- amorphous SiO2 with 4.1 OH per 100 Å² of surface, hexanethiol adsorbed, 1.45 nm² cell, gas at 10 Pa: transition-state theory on r2SCAN+rVV10 (remark: not checked against measurements; one patch of a glass that a learned potential made; the slab has a lower form) lg θeq for molecular adsorption at 250 °C, with no reactions considered -4.7
- 4H-SiC, pair made of a titanium dopant on a silicon site and a carbon monovacancy, on the hexagonal site of C and the quasi-cubic site of Si, net spin 1 μB at charge -1 and 0 μB at charge -2: DD-r2SCAN (remark: such barriers missed their lab check, and real ones can be far lower) classical thermal barrier for electron capture from the 1D configuration-coordinate model, starting charge state -1 0.13 eV, Marcus barrier for electron capture in charge state -1 0.12 eV
- the gas-phase ion-pair formation e⁻ + CF2ClBr → CFClBr⁺ + F⁻ + e⁻: B2GP-PLYP-D3(BJ)//ωB97X-D3(BJ) (remark: not checked against measurements) thermodynamic threshold energy at 0 K 9.46 eV
- tetragonal ZrO2 (P42/nmc), clamped to the polar phase's (101) plane at +3% biaxial strain, in its own lowest orientation: HSE06 on r2SCAN+rVV10 geometries (remark: not checked against measurements; the tetragonal cell is distorted, and is tetragonal only on average) computed Eg 5.68 eV